Simulation summary

formula, symmetry, functional, formation energy per atom [eV per atom]
zincblende beryllium polonide, "F4̄3m, no. 216", DFT (r2SCAN), -0.1